Calculated properties

compound & space group & case & theory & remark & result & experimental value \\
\hline
Nb$_3$Ru$_5$Ni$_4$ & Pmmm, no. 47 & - & r²SCAN & - & density of states within about 0.4 eV of the Fermi energy 0.776 states/eV per atom; G$_H$ 125.9 GPa; Young's modulus (Voigt–Reuss–Hill average) 325.4 GPa; Poisson's ratio ν$_H$ in the Hill approximation 0.292; isotropic aggregate V$_P$ 6.392 km s⁻¹; transverse acoustic velocity v$_T$ in polycrystalline form 3.464 km s⁻¹ & - \\
Mn$_8$CoNi$_3$Al$_4$ & P-43m, no. 215 & +1.6% uniaxial strain along [110], other dimensions held & PBEsol & doubtful & density of states within about 0.4 eV of the Fermi energy 0.841 states/eV per atom; spin polarization near the Fermi level -1.65 %; largest atomic spin magnetic moment 2.678 μ_B; E(ε) − E(0) 2.485 meV per atom; uniaxial normal stress (compression negative) 4.600 GPa & - \\
ordered FeSi$_{0.25}$Ge$_{0.75}$ & Cm, no. 8 & spins ferromagnetic & WC & - & density of states within about 0.4 eV of the Fermi energy 0.728 states/eV per atom; spin polarization near the Fermi level -35.16 %; largest atomic spin magnetic moment 1.486 μ_B & - \\
Ta$_6$VFe & Cmmm, no. 65 & - & r²SCAN & - & density of states within about 0.4 eV of the Fermi energy 0.996 states/eV per atom; spin polarization near the Fermi level -5.48 %; largest atomic spin magnetic moment 1.431 μ_B; ΔE vs. I4/mmm order -23.79 meV per atom & - \\
MnNi$_3$Al$_2$ & P-3m1, no. 164 & - & PBEsol & - & density of states within about 0.4 eV of the Fermi energy 0.597 states/eV per atom; spin polarization near the Fermi level -22.38 %; largest atomic spin magnetic moment 3.240 μ_B & - \\
Sc$_4$CSeS$_2$ & P-1, no. 2 & -1.2% biaxial strain in the (001) plane & r²SCAN & - & density of states within about 0.4 eV of the Fermi energy 0.311 states/eV per atom; E(ε) − E(0) 3.473 meV per atom; avg. in-plane stress (+ = tension) -2.749 GPa & - \\
magnetite (iron(II,III) oxide) & - & - & MS-PBEl & - & density of states within about 0.4 eV of the Fermi energy 0.503 states/eV per atom; spin polarization near the Fermi level -76.44 %; largest atomic spin magnetic moment 3.769 μ_B & ordered moment = 3.82 μB (for Fe, A site, polarized neutron diffraction) \\
Ti$_5$NbCu$_6$ & Immm, no. 71 & on the lattice of Ti5NbIr6 & vdW-DF3-opt2 & - & density of states within about 0.4 eV of the Fermi energy 1.093 states/eV per atom & - \\
TiSn$_3$S$_7$Te & P3m1, no. 156 & +2.4% uniaxial strain along [11-20] & rev-vdW-DF2 & doubtful: the average over energy may be far from the value at the Fermi level itself, and can even change the other way & density of states within about 0.4 eV of the Fermi energy 0.347 states/eV per atom & - \\
Co$_6$PtGe$_4$ & P3m1, no. 156 & -3% biaxial strain in the (0001) plane & r²SCAN & - & density of states within about 0.4 eV of the Fermi energy 0.596 states/eV per atom; spin polarization near the Fermi level -36.36 %; largest atomic spin magnetic moment 1.872 μ_B & - \\
Pd8InSn2 & C2/m & - & HSE03 & - & density of states within about 0.4 eV of the Fermi energy 0.347 states/eV per atom & - \\
gallium antimonide (GaSb) & Pa-3, no. 205 & - & WC & - & density of states within about 0.4 eV of the Fermi energy 0.181 states/eV per atom & - \\
Al2B4SbAs5 & Cm & - & HSE06 & - & density of states within about 0.4 eV of the Fermi energy 0.073 states/eV per atom & - \\
GaAlNSb & Pm, no. 6 & - & HSE06 & - & density of states within about 0.4 eV of the Fermi energy 0.127 states/eV per atom & - \\
Sr$_6$TaO$_8$ & Fm-3m, no. 225 & - & PBEsol & - & density of states within about 0.4 eV of the Fermi energy 0.310 states/eV per atom & - \\
Ti$_3$Se$_5$ & C2/c, no. 15 & - & TM & - & density of states within about 0.4 eV of the Fermi energy 0.689 states/eV per atom & - \\